DFT-PBE predicts that TaNb3W4Mo4 (space group Cm) (-3% uniaxial strain along [100]) has a distance from Ta to its farthest first-shell neighbor of 2.847 angstrom and a mean strain normal to the load axis of 0.999 %.
DFT-PBEsol predicts that TaTi (space group Cmmm) (uniaxial strain ∥ [100]: +3%) has a distance from Ta to its farthest first-shell neighbor of 2.812 angstrom and a mean strain normal to the load axis of -1.211 %.
DFT (LDA) predicts that NbTaO₅ (space group Pm) (at 12 GPa) (remark: doubtful) has a distance from Ta to its farthest first-shell neighbor of 2.053 angstrom.
DFT (r2SCAN) predicts that W₂Ta₂CN (space group P2/m) (uniaxial strain ∥ [100]: +1.5%) has a distance from Ta to its farthest first-shell neighbor of 2.166 angstrom and a mean strain normal to the load axis of -0.583 %.
DFT (r2SCAN) predicts that MoWTiTa (space group Pmmn) (uniaxial strain ∥ [100]: +3%) has a distance from Ta to its farthest first-shell neighbor of 2.816 angstrom and a mean strain normal to the load axis of -0.984 %.
DFT (r2SCAN) gives Ta₂ZrC₃ (space group P2₁/m) (uniaxial strain ∥ [001]: -1%) a distance from Ta to its farthest first-shell neighbor of 2.264 angstrom and a mean strain normal to the load axis of 0.246 %.
DFT-PBEsol gives NiCo₁₁Mo₂Ta₂ (space group Amm2) (-0.75% (001) biaxial strain) a distance from Ta to its farthest first-shell neighbor of 2.547 angstrom and a lattice strain Δd/d_0 of the (001) planes of 0.592 %.
DFT-PBEsol predicts that NbTaSi2 (space group Pmm2) (-1% uniaxial strain along [001]) has a distance from Ta to its farthest first-shell neighbor of 3.248 angstrom and a mean strain normal to the load axis of 0.265 %.
DFT-PBEsol predicts that NbTa₂VO₈ (space group Cmmm) has a distance from Ta to its farthest first-shell neighbor of 2.054 angstrom.
DFT (LDA) gives TaTiSi₄ (space group P2₁/m) (+1% (001) biaxial strain) a distance from Ta to its farthest first-shell neighbor of 2.825 angstrom and a lattice strain Δd/d_0 of the (001) planes of -0.708 %.
DFT-PBE gives ditantalum pentoxide (Ta₂O₅) (space group Pmm2) (-1% (001) biaxial strain) a distance from Ta to its farthest first-shell neighbor of 2.349 angstrom and a lattice strain Δd/d_0 of the (001) planes of 0.671 %.
DFT-PBE predicts that TaSiCSn (space group Pmm2) (at 5 GPa) has a distance from Ta to its farthest first-shell neighbor of 3.029 angstrom and a relative change in volume ΔV/V_0 of -3.885 %.